First-principles data

Calculations on the band of the Hf-Cl stretch of Cl bonded to Hf (the higher in wavenumber of 2 such; one mode per cell) at the reacting site after the step O-H* + HfCl4 → O-HfCl3* + HCl on Ge(100)-(2×1) with coadsorbed OH and H (one pair per dimer, all OH along one edge of the dimer row) (slab model with a cell area of 1.3 nm²) with PBEsol (remark: not checked against measurements; the product may have lower forms; rough, from few k-points) yield an I$_{IR}$ per cell (in-plane, x + y) of 30 km/mol.
Calculations on the band of the O-H stretch of weakly hydrogen-bonded OH bonded to Si (one mode per cell) at the reacting site before the step O-H* + Si(nPr)Cl3 → O-SiCl3* + C3H8 on (101) surface of α-cristobalite SiO$_{2}$ with 4.9 Q³ silanols/nm² (slab model with a cell area of 1.6 nm²) with rev-vdW-DF2 (remark: not checked against measurements) yield a per-cell infrared absorption intensity for light polarized normal to the surface of 17 km/mol.
Calculations on the band of the umbrella of SiH3 bonded to Si (one mode per cell) at the reacting site after the step Si2H6(g) → Si2H5* + H* (at two bonded surface atoms (bare Si and bare Si)) on otherwise H-covered Si(110) (1.3 nm² cell) with PBEsol (remark: not checked against measurements; the product may have lower forms; rough, from few k-points) yield an I$_{IR}$ per cell (in-plane, x + y) of 280 km/mol.
With PBEsol, we obtain for the band of the C-H stretch of CH3 bonded to N (mixed with the antisymmetric C-H stretch of CH3 bonded to N; the 2nd highest in wavenumber of 3 such; 3 modes per cell) at the reacting site after the step N-H* + Hf(NMe2)4 → N-Hf(NMe2)3* + HNMe2 on β-Si$_{3}$N$_{4}$(0001) with 6.0 NH$_{2}$/nm² and 6.0 NH/nm² (slab model with a cell area of 1.5 nm²) (remark: not checked against measurements; the product may have lower forms) a per-cell infrared absorption intensity for light polarized normal to the surface of 70 km/mol.
With rev-vdW-DF2, we obtain for the band of the C-H stretch of CH bonded to two C (5 modes per cell) at the reacting site after the step OH* + aniline → NHPh* + H2O on hydroxylated monoclinic HfO2(-111), with 2.3 terminal OH and 2.3 bridging OH per nm² (1.3 nm² cell) (remark: not checked against measurements; the product may have lower forms) a per-cell infrared absorption intensity for light polarized normal to the surface of 6.5 km/mol.
With PBEsol, we obtain for the band of the bend of NH bonded to three Al (the 2nd highest in wavenumber of 3 such; one mode per cell) at the reacting site after the step N-H* + HfCl4 → N-HfCl3* + HCl on (NH$_{2}$ + H)/AlN(10$\bar{1}$0) at full coverage (one NH$_{2}$ atop each surface Al, one H atop each surface N) (slab model with a cell area of 0.9 nm²) (remark: not checked against measurements; the product may have lower forms; rough, from few k-points) an I$_{IR}$ per cell (in-plane, x + y) of 370 km/mol.
With PBEsol, we obtain for the band of the symmetric C-H stretch of CH3 bonded to Si (3 modes per cell) at the reacting site after the step O-H* + SiMe3(NMe2) → O-SiMe3* + HNMe2 on hydroxylated wurtzite ZnO(0001) surface at a bridging OH coverage of 5.6 nm⁻² (slab model with a cell area of 1.1 nm²) (remark: not checked against measurements; the slab has an unscreened polarization field; the product may have lower forms; rough, from few k-points) an I$_{IR}$ per cell (in-plane, x + y) of 36 km/mol.
With PBEsol, we obtain for the band of the umbrella of CH3 bonded to Si (3 modes per cell) at the reacting site after the step O-H* + SiMe3(NMe2) → O-SiMe3* + HNMe2 on hydroxylated MgO(111), with 13.1 bridging OH per nm² (slab model with a cell area of 0.9 nm²) (remark: not checked against measurements; the product may have lower forms) a per-cell infrared absorption intensity for light polarized normal to the surface of 31 km/mol.
With r²SCAN+rVV10, we obtain for the band of the O-H stretch of OH bonded to two Al (one mode per cell) at the reacting site after the step O-H* + MoOCl4 → O-MoOCl3* + HCl on OH-terminated α-Al$_{2}$O$_{3}$(0001) with 15.3 bridging OH nm⁻² (slab model with a cell area of 1.4 nm²) (remark: not checked against measurements; the product may have lower forms) a per-cell infrared absorption intensity for light polarized normal to the surface of 11 km/mol.